First-principles data

crystal, symmetry, system, method, remark, "hole mobility at 300 K (in the strained plane, on average) [cm²/(V s)]"
ScInN2, P4/nmm, -, PBEsol on HSE06 bands + SOC, doubtful, 158.0
ordered AlP0.5Sb0.5, P-4m2, (110)-plane biaxial strain: -2%, PBEsol on HSE06 bands + SOC, doubtful, 798.6